Simulation summary

- orthorhombic LaPdGa2Si (#44): r2SCAN meta-GGA density of states N(E) averaged over approximately EF ± 0.4 eV 0.258 states/eV per atom
- beta-Cu3Ti: GGA-PBEsol density of states N(E) averaged over approximately EF ± 0.4 eV 0.585 states/eV per atom